First-principles data

Compound	Space group	Method	Unscreened Drude plasma energy [eV]	Smallest eigenvalue of the unscreened plasma frequency tensor [eV]	Lowest-energy plasmon [eV]	Total solar absorptance of an opaque surface [%]	Fraction of daylight transmitted by a 10-nm-thick film [%]	Hyperbolic bandwidth [eV]
Hf$_{3}$Ru$_{4}$P$_{4}$	#71	r²SCAN	3.38	2.29	21.92	48	24	0.00